First-principles data

Q: What does DFT (PBEsol) give for tetragonal (P42/nmc) HfO<sub>2</sub>:Pb with Pb at a cation-site fraction of 9.38% and compensating V_O at an O-site fraction of 4.69% (stress-free, Hf<sub>29</sub>Pb<sub>3</sub>O<sub>61</sub> SQS supercell, one configuration) (remark: not checked against measurements; the tetragonal cell is distorted, and is tetragonal only on average)?
A: The ε<sub>∞</sub> (mean) is 5.33.

Task: estimate the r²SCAN+rVV10 result for Mg (single atom) / free-standing 1L h-BN with one V_B (adsorption site, 71-atom periodic sheet).
Answer: E<sub>HOMO</sub> vs. vacuum level on the side with the atom -5.05 eV and lowest unoccupied molecular orbital (LUMO) energy with respect to the vacuum on the atom's side of the sheet -4.81 eV

Task: estimate the LAK on r²SCAN geometries result for an O atom (neighbours Ga at 1.82 Å (which has 4 O), Ga at 1.86 Å (3 O), Zn at 2.00 Å (4 O); 2.72 Å from the defect) at an O vacancy (charge +1; the missing O was bonded to 2 Ga and 1 Zn; nearest metals Ga at 1.9 Å, Zn at 2.3 Å, Ga at 2.4 Å, Ga at 2.9 Å and Ga at 3.3 Å) in amorphous Ga-Zn oxide (Ga:Zn = 2:1) (remark: a learned potential made the glass; this form is never the stable one in HSE06).
Answer: atomic s spin population ρ<sub>s</sub> in the PAW sphere 0.008 electrons and p component of the local spin magnetization in the PAW sphere 0.068 electrons

Task: estimate the r²SCAN-D4//ωB97X-D3(BJ) result for the gas-phase reaction MoO2Br2 + cyclo[NHSiH2NHSiH2] → MoO(cyclo[NSiH2NHSiH2])(OH)Br2 (second reactant: a molecular model of a silazane ring of two Si; surface modeled: silicon nitride) (remark: not checked against measurements; a structure keeps a stray imaginary mode).
Answer: heat of reaction ΔH at 298 K -5.4 kJ/mol